trigonal ZrTi2Se6 (P-31m, No. 162) / r2SCAN+D3(BJ) / density of states within about 0.2 eV of the Fermi energy: 0.136 states/eV per atom